Simulation summary

| crystal | space group | method | shear modulus [GPa] | Young's modulus [GPa] | Poisson ratio | density [g/cm³] | hydrostatic bulk modulus [GPa] | universal anisotropy index | experiment |
|---|---|---|---|---|---|---|---|---|---|
| HfCo2Si2 (hafnium cobalt silicide) | I4/mmm | DFT (r2SCAN) | 123 | 308 | 0.25 | 8.96 | 207 | 0.07 | - |
| TiTa2Si2 (titanium tantalum silicide) | P4/mbm | DFT (r2SCAN) | 139 | 341 | 0.22 | 10.1 | 206 | 0.11 | - |
| intermetallic Y2VRu3 | P63/mmc | DFT (r2SCAN) | 33.2 | 93.0 | 0.40 | 8.39 | 155 | 2.4 | - |
| intermetallic Ba6IrPt | R-3 | DFT (r2SCAN) | 8.4 | 21.3 | 0.26 | 5.15 | 14.6 | 0.54 | - |
| CaGeB2O6 | R-3 | DFT (r2SCAN) | 75.2 | 192 | 0.28 | 3.82 | 134 | 1.7 | - |
| intermetallic NbVIr2 | P4/mmm | DFT (r2SCAN) | 134 | 346 | 0.29 | 14.8 | 281 | 0.48 | - |
| intermetallic CaMg6Zn2 | P4/mmm | DFT (r2SCAN) | 16.4 | 43.4 | 0.33 | 2.60 | 41.3 | 5.7 | - |
| intermetallic CaSc2Ga4 | Immm | DFT (r2SCAN) | 37.9 | 94.9 | 0.25 | 4.67 | 56.2 | 3.5 | - |
| TeO2 | Fdd2 | DFT (r2SCAN) | 23.7 | 59.0 | 0.24 | 5.53 | 33.3 | 10 | TeO2 (P41212): Young's modulus = 45 GPa, Poisson's ratio = 0.33; TeO2 (paratellurite, P41212): density = 6 g/cm³ (293 K); TeO2 (tetragonal, P41212): shear modulus = 18.99 GPa (298 K, Hill average from single-crystal constants, ultrasonic pulse), bulk modulus = 44.45 GPa (293 K, isothermal, Hill average from single-crystal constants, ultrasonic pulse) |
| intermetallic Ca2PdIn8 | P4/mmm | DFT (r2SCAN) | 26.1 | 67.0 | 0.28 | 6.83 | 51.4 | 0.07 | - |
| La2TiRh4As3 | P-4m2 | DFT (r2SCAN) | 50.0 | 134 | 0.34 | 8.63 | 143 | 0.38 | - |
| intermetallic YbRhIn4 | Pmma | DFT (r2SCAN) | 37.7 | 96.6 | 0.28 | 8.99 | 73.1 | 0.30 | - |
| Sb2O13Se4 | Pc | DFT (r2SCAN) | 27.3 | 68.6 | 0.26 | 4.77 | 41.5 | 3.9 | - |
| DyNiGe3 (dysprosium nickel germanide) | Cmmm | DFT (r2SCAN) | 69.2 | 171 | 0.24 | 8.22 | 107 | 0.19 | - |
| CrRh2O6 (chromium rhodium oxide) | P42/mnm | DFT (r2SCAN) | 104 | 274 | 0.32 | 6.48 | 249 | 3.3 | - |
| Sn2AsTe | R-3m | r²SCAN+rVV10 | 21.7 | 58.1 | 0.34 | 6.74 | 59.3 | 1.1 | - |